First-principles data

Calculations on the formation of [MoO2(C2H4NO2)(OH)(H2O)] and H2O from [MoO2(OH)2(H2O)] and C2H5NO2 in aqueous solution (ligand, in any protonation state: acetohydroxamate) with ωB97M-V/SMD//B3LYP-D4 with 12 explicit outer waters plus a DLPNO-CCSD(T) correction found without them (remark: not checked against measurements, and ωB97M-V/SMD's mean absolute error on binding constants is 1.8 log units) yield a decadic logarithm of Keq at 25 °C of 10.7.
Calculations on the formation of [Sn(H2PO4)(OH)3(H2O)2] and H2O from [Sn(OH)4(H2O)2] and H3PO4 in aqueous solution (ligand, in any protonation state: phosphate) with PBE0-D3(BJ)/SMD//B3LYP-D4 with 12 explicit outer waters (remark: not checked against measurements, and ωB97M-V/SMD's mean absolute error on binding constants is 1.8 log units) yield a decadic logarithm of Keq at 25 °C of 2.3.
With ωB97M-V/SMD//B3LYP-D4 with 12 explicit outer waters, we obtain for [VO(O2)2(H2O)]⁻ + H2O2 = [VO(H2O2)(O2)2]⁻ + H2O (aqueous) (ligand, in any protonation state: peroxide) (remark: not checked against measurements, and ωB97M-V/SMD's mean absolute error on binding constants is 1.8 log units) a decadic logarithm of Keq at 25 °C of -3.8 and a ΔrG⦵(25 °C) of 21.6 kJ/mol.
Calculations on the formation of [B(H2PO4)(OH)2] and H2O from [B(OH)3] and H3PO4 in aqueous solution (ligand, in any protonation state: phosphate) with r2SCAN-D4/SMD//B3LYP-D4 with no outer waters (remark: not checked against measurements, and ωB97M-V/SMD's mean absolute error on binding constants is 8.1 log units) yield a decadic logarithm of Keq at 25 °C of -2.6.
Calculations on the formation of [Si(C9H6NO)(OH)3] and H2O from [Si(OH)4] and C9H7NO in aqueous solution (ligand, in any protonation state: 8-hydroxyquinolinate) with r2SCAN-D4/SMD//B3LYP-D4 with no outer waters (remark: not checked against measurements, and ωB97M-V/SMD's mean absolute error on binding constants is 8.1 log units) yield a decadic logarithm of Keq at 25 °C of -3.5.
Calculations on [Ge(OH)6]²⁻ + C2H4O2 ⇌ [Ge(C2H3O2)(OH)5]²⁻ + H2O in water (ligand, in any protonation state: acetate) with ωB97M-V/SMD//B3LYP-D4 with 12 explicit outer waters (remark: not checked against measurements, and ωB97M-V/SMD's mean absolute error on binding constants is 1.8 log units) yield a decadic logarithm of Keq at 25 °C of 5.3 and a ΔrG⦵(25 °C) of -30.3 kJ/mol.
Calculations on the reaction [TiO(OH)4]²⁻ + C2H2O4 ⇌ [TiO(C2O4)(OH)2]²⁻ + 2 H2O in aqueous solution (ligand, in any protonation state: oxalate) with r2SCAN-D4/SMD//B3LYP-D4 with 12 explicit outer waters (remark: not checked against measurements, and ωB97M-V/SMD's mean absolute error on binding constants is 1.8 log units) yield a decadic logarithm of Keq at 25 °C of 16.3.
With ωB97M-V/SMD//B3LYP-D4 with 12 explicit outer waters plus a DLPNO-CCSD(T) correction found without them, we obtain for the reaction [Zr(OH)4(H2O)2] + H2O2 ⇌ [Zr(O2)(OH)2(H2O)2] + 2 H2O in aqueous solution (ligand, in any protonation state: peroxide) (remark: not checked against measurements, and ωB97M-V/SMD's mean absolute error on binding constants is 1.8 log units) a decadic logarithm of Keq at 25 °C of 4.1.
Calculations on the formation of [ZrF4(H2O)4] and H2O from [ZrF3(OH)(H2O)4] and HF in aqueous solution with ωB97M-V/C-PCM//B3LYP-D4 with no outer waters (remark: not checked against measurements, and ωB97M-V/SMD's mean absolute error on binding constants is 8.1 log units) yield a decadic logarithm of Keq at 25 °C of 10.5.
With r2SCAN-D4/SMD//B3LYP-D4 with 12 explicit outer waters, we obtain for the aqueous equilibrium [MoO3(OH)]⁻ + C9H7NO ⇌ [MoO3(C9H6NO)(H2O)]⁻ (ligand, in any protonation state: 8-hydroxyquinolinate) (remark: not checked against measurements, and ωB97M-V/SMD's mean absolute error on binding constants is 1.8 log units) a decadic logarithm of Keq at 25 °C of 5.1.
With PBE0-D3(BJ)/SMD//B3LYP-D4 with no outer waters, we obtain for [BF3(OH)]⁻ + HF = [BF4]⁻ + H2O (aqueous) (remark: not checked against measurements, and ωB97M-V/SMD's mean absolute error on binding constants is 8.1 log units) a decadic logarithm of Keq at 25 °C of 7.7.
Calculations on the aqueous equilibrium [CrO3(OH)]⁻ + Cl⁻ + H⁺ ⇌ [CrO3Cl]⁻ + H2O with PBE0-D3(BJ)/SMD//B3LYP-D4 with no outer waters and a literature proton hydration energy (remark: not checked against measurements, and ωB97M-V/SMD's mean absolute error on binding constants is 8.1 log units) yield a decadic logarithm of Keq at 25 °C of 9.7.
Calculations on the formation of [Zr(C2H4NO2)2(OH)2(H2O)] and H2O from [Zr(C2H4NO2)(OH)3(H2O)] and C2H5NO2 in aqueous solution (ligand, in any protonation state: glycinate) with LC-ωPBE-D3(BJ)/SMD//B3LYP-D4 with no outer waters (remark: not checked against measurements, and ωB97M-V/SMD's mean absolute error on binding constants is 8.1 log units) yield a decadic logarithm of Keq at 25 °C of 3.2.
Calculations on the reaction [Ge(OH)4] + C2H4O2 ⇌ [Ge(C2H3O2)(OH)3(H2O)] in aqueous solution (ligand, in any protonation state: acetate) with DLPNO-CCSD(T)/CBS//B3LYP-D4 plus ωB97M-V/SMD solvation with no outer waters (remark: not checked against measurements, and ωB97M-V/SMD's mean absolute error on binding constants is 8.1 log units) yield a decadic logarithm of Keq at 25 °C of -7.1.
With LC-ωPBE-D3(BJ)/SMD//B3LYP-D4 with no outer waters, we obtain for the aqueous equilibrium [WO4]²⁻ + H4SiO4 ⇌ [WO3(H2SiO4)]²⁻ + H2O (ligand, in any protonation state: silicate) (remark: not checked against measurements, and ωB97M-V/SMD's mean absolute error on binding constants is 8.1 log units) a decadic logarithm of Keq at 25 °C of -3.4.
With r2SCAN-D4/SMD//B3LYP-D4 with no outer waters, we obtain for the aqueous equilibrium [VO(OH)3] + H3PO4 + H2O ⇌ [VO2(H2PO4)(H2O)3] (ligand, in any protonation state: phosphate) (remark: not checked against measurements, and ωB97M-V/SMD's mean absolute error on binding constants is 8.1 log units) a decadic logarithm of Keq at 25 °C of -3.9.
With ωB97M-V/SMD//B3LYP-D4 with 12 explicit outer waters, we obtain for the aqueous equilibrium [MoO3(H2SiO4)]²⁻ + H4SiO4 + H2O ⇌ [MoO3(H3SiO4)2(H2O)]²⁻ (ligand, in any protonation state: silicate) (remark: not checked against measurements, and ωB97M-V/SMD's mean absolute error on binding constants is 1.8 log units) a decadic logarithm of Keq at 25 °C of -1.2 and a ΔrG⦵(25 °C) of 6.8 kJ/mol.
With r2SCAN-D4/SMD//B3LYP-D4 with no outer waters, we obtain for [SiO2(OH)2]²⁻ + C3H6O3 ⇌ [SiO(C3H4O3)(OH)2]²⁻ + H2O in water (ligand, in any protonation state: L-lactate) (remark: not checked against measurements, and ωB97M-V/SMD's mean absolute error on binding constants is 8.1 log units) a decadic logarithm of Keq at 25 °C of 14.9.
Calculations on the aqueous equilibrium [Sn(OH)4(H2O)2] + C6H6O2 ⇌ [Sn(C6H4O2)(OH)2(H2O)2] + 2 H2O (ligand, in any protonation state: catecholate) with ωB97M-V/SMD//B3LYP-D4 with 12 explicit outer waters (remark: not checked against measurements, and ωB97M-V/SMD's mean absolute error on binding constants is 1.8 log units) yield a decadic logarithm of Keq at 25 °C of 5.4 and a ΔrG⦵(25 °C) of -30.9 kJ/mol.
Calculations on the aqueous equilibrium [VO(OH)3] + HF ⇌ [VOF(OH)2] + H2O with ωB97M-V/C-PCM//B3LYP-D4 with no outer waters (remark: not checked against measurements, and ωB97M-V/SMD's mean absolute error on binding constants is 8.1 log units) yield a decadic logarithm of Keq at 25 °C of 3.9.
With ωB97M-V/C-PCM//B3LYP-D4 with no outer waters, we obtain for [MoO3(OH)]⁻ + C2H4O2 = [MoO3(C2H3O2)]⁻ + H2O (aqueous) (ligand, in any protonation state: acetate) (remark: not checked against measurements, and ωB97M-V/SMD's mean absolute error on binding constants is 8.1 log units) a decadic logarithm of Keq at 25 °C of -1.2.
Calculations on the aqueous equilibrium [TeOF3(OH)2]⁻ + HF ⇌ [TeOF4(OH)]⁻ + H2O with PBE0-D3(BJ)/SMD//B3LYP-D4 with no outer waters (remark: not checked against measurements, and ωB97M-V/SMD's mean absolute error on binding constants is 8.1 log units) yield a decadic logarithm of Keq at 25 °C of 3.0.
With LC-ωPBE-D3(BJ)/SMD//B3LYP-D4 with no outer waters, we obtain for the formation of [MoO2(C2H5O2)(OH)(H2O)] and H2O from [MoO2(OH)2(H2O)] and C2H6O2 in aqueous solution (ligand, in any protonation state: ethylene glycol) (remark: not checked against measurements, and ωB97M-V/SMD's mean absolute error on binding constants is 8.1 log units) a decadic logarithm of Keq at 25 °C of 1.8.
With r2SCAN-D4/SMD//B3LYP-D4 with 12 explicit outer waters, we obtain for the reaction [RuO2F(OH)(H2O)] + HF ⇌ [RuO2F2(H2O)2] in aqueous solution (remark: not checked against measurements, and ωB97M-V/SMD's mean absolute error on binding constants is 1.8 log units) a decadic logarithm of Keq at 25 °C of -1.6.
Calculations on the aqueous equilibrium [TaO(OH)3(H2O)2] + HCO3⁻ + H⁺ ⇌ [Ta(HCO3)(OH)4(H2O)] + H2O (ligand, in any protonation state: carbonate) with DLPNO-CCSD(T)/CBS//B3LYP-D4 plus ωB97M-V/SMD solvation with no outer waters and a literature proton hydration energy (remark: not checked against measurements, and ωB97M-V/SMD's mean absolute error on binding constants is 8.1 log units) yield a decadic logarithm of Keq at 25 °C of 4.9.
With PBE0-D3(BJ)/SMD//B3LYP-D4 with no outer waters, we obtain for the aqueous equilibrium [TaO(OH)4(H2O)]⁻ + C2H4O2 ⇌ [Ta(C2H3O2)(OH)5]⁻ + H2O (ligand, in any protonation state: acetate) (remark: not checked against measurements, and ωB97M-V/SMD's mean absolute error on binding constants is 8.1 log units) a decadic logarithm of Keq at 25 °C of 4.5.
With DLPNO-CCSD(T)/CBS//B3LYP-D4 plus ωB97M-V/SMD solvation with no outer waters, we obtain for [BF2(OH)2]⁻ + HF = [BF3(OH)]⁻ + H2O (aqueous) (remark: not checked against measurements, and ωB97M-V/SMD's mean absolute error on binding constants is 8.1 log units) a decadic logarithm of Keq at 25 °C of 8.6.
Calculations on the formation of [B(H3SiO4)(OH)2] and H2O from [B(OH)3] and H4SiO4 in aqueous solution (ligand, in any protonation state: silicate) with ωB97M-V/SMD//B3LYP-D4 with no outer waters (remark: not checked against measurements, and ωB97M-V/SMD's mean absolute error on binding constants is 8.1 log units) yield a decadic logarithm of Keq at 25 °C of -1.6 and a ΔrG⦵(25 °C) of 8.9 kJ/mol.
With PBE0-D3(BJ)/SMD//B3LYP-D4 with 12 explicit outer waters, we obtain for the aqueous equilibrium [NbO(OH)3(H2O)2] + HSO4⁻ + H⁺ ⇌ [Nb(SO4)(OH)3(H2O)2] + H2O (ligand, in any protonation state: sulfate) (remark: not checked against measurements, and ωB97M-V/SMD's mean absolute error on binding constants is 1.8 log units) a decadic logarithm of Keq at 25 °C of 4.7.
Calculations on the reaction [TaO(OH)3(H2O)2] + C2H2O4 ⇌ [Ta(C2O4)(OH)3(H2O)] + 2 H2O in aqueous solution (ligand, in any protonation state: oxalate) with ωB97M-V/SMD//B3LYP-D4 with 12 explicit outer waters (remark: not checked against measurements, and ωB97M-V/SMD's mean absolute error on binding constants is 1.8 log units) yield a decadic logarithm of Keq at 25 °C of 6.2 and a ΔrG⦵(25 °C) of -35.3 kJ/mol.
Calculations on the reaction [NbO(OH)3(H2O)2] + C2H4O2 ⇌ [NbO(C2H3O2)(OH)2(H2O)] + 2 H2O in aqueous solution (ligand, in any protonation state: acetate) with ωB97M-V/C-PCM//B3LYP-D4 with no outer waters (remark: not checked against measurements, and ωB97M-V/SMD's mean absolute error on binding constants is 8.1 log units) yield a decadic logarithm of Keq at 25 °C of 3.8.
Calculations on the reaction [ReO2(O2)(OH)(H2O)] + H2O2 ⇌ [ReO3(HO2)(H2O2)(H2O)] in aqueous solution (ligand, in any protonation state: peroxide) with ωB97M-V/SMD//B3LYP-D4 with 12 explicit outer waters (remark: not checked against measurements, and ωB97M-V/SMD's mean absolute error on binding constants is 1.8 log units; a species may have a lower form; a species often fell apart among outer waters) yield a decadic logarithm of Keq at 25 °C of 1.6 and a ΔrG⦵(25 °C) of -9.1 kJ/mol.